Simulation summary

Q: What does DFT-r2SCAN give for the near-interface arsenic dangling bond (backed by two gallium atoms and one aluminum atom) in a stack of Al2O3 on arsenic-terminated GaAs(001) (1.0 Å into the GaAs from interface 2, the lower As-terminated (001) face of GaAs against Al2O3, total charge +1, reaction: among the atoms of As-H, a step that breaks As-H and forms As-H and As-As) (remark: one path at one site in one model; not checked against measurements)?
A: The energy of the initial state relative to the neutral passivated site alone and a hole at the valence edge of GaAs is 0.09 eV and the E_fin relative to the neutral passivated site and a separate hole at the GaAs VBM is -0.26 eV.